Simulation summary

[LDA+U] MnS2O6F2 in P-3, sheet, 1 layer: energy of cleavage = 0.3 J/m²
[RS-DDH] rhombohedral Mg3Zn4O7 in R3: theoretical largest gap near E_F = 4.210 eV, theoretical energy gap between occupied and unoccupied states = 4.210 eV
[r2SCAN+SOC] V6Ga2C in I4/mmm, (101) surface, 13.2 Å film: workfunction = 4.3 eV
[r2SCAN meta-GGA] Nb2VIr5 in Amm2: near-Fermi-level density of states (DOS, window half-width ≈ 0.4 eV) = 0.588 states/eV per atom, spin polarization near E_F = 16.41 %, Hill-averaged shear modulus G_H = 158.4 GPa, E_VRH = 403.6 GPa, highest spin magnetic moment among all atomic sites = 1.658 μB, V3Ir5–Nb3Ir5 mixing energy (Amm2 endmembers as reference) = -48.63 meV/atom
[r2SCAN+D3(BJ)] cubic KNa2GaH6 in Fm-3m: V/N = 14 Å³ per atom
[DFT (PBEsol)] orthorhombic MgLa2Pt3Zn4 in C222, silver at the zinc position (Ag_Zn) (site 1 of 3), substitution level 1/12: energy of substitution = 0.5 eV
[mTASK] monoclinic Tl5BiTe4 in C2/m, (110) surface, 8.8 Å thick: EA = 2.5 eV
[r2SCAN meta-GGA] Ag2ZnSiS2Te2 in Fmm2: formation energy per atom = -0.3 eV/atom
[DFT-LDA] cubic AuNiSb in F-43m: near-Fermi-level density of states (DOS, window half-width ≈ 0.2 eV) = 0.547 states/eV per atom, Fermi velocity averaged over the Fermi surface = 7.182 10⁵ m/s
[r2SCAN meta-GGA] rhombohedral SrNbO3 in R-3c, neutral strontium vacancy (V_Sr), periodic cell with 40 atoms (remark: doubtful): near-Fermi-level density of states (DOS, window half-width ≈ 0.4 eV) = 0.241 states/eV per atom
[WC] monoclinic Hg6SeTe5 in P2, neutral tellurium vacancy (V_Te) (site 1 of 3), 24-atom host supercell, chemical potentials taken from the elemental phases (remark: doubtful: it includes the strain energy of another functional's geometry): energy of formation = 2.6 eV
[HSE06+D3(BJ)] monoclinic Zr2Pt3Se10 in C2/m, 2D sheet, number of layers: 2: ionisation energy = 5.7 eV
[HISS] monoclinic MgZnSi2O6 in C2/c, (001) surface, 9.9 Å thick: theoretical energy gap = 5.2 eV
[PET-MAD-S 1.6 (machine-learned potential)] tetragonal AgRhAl4Cu4 in P4/m: C44 = 110.3 GPa, maximum phonon frequency at Γ (simulation cell) = 340.5 cm-1, ν_VRH = 0.304, isotropic aggregate V_P = 5.403 km s⁻¹, polycrystalline shear wave velocity = 2.869 km s⁻¹, Debye characteristic temperature from elastic data = 404.2 K
[vdW-DF3-opt2] ScOI in C2/m, sheet, 2 layers: ionisation energy = 5.9 eV
[DFT (PBEsol)] IrF4 in Fdd2: net magnetic moment μ = 0.2 μB per atom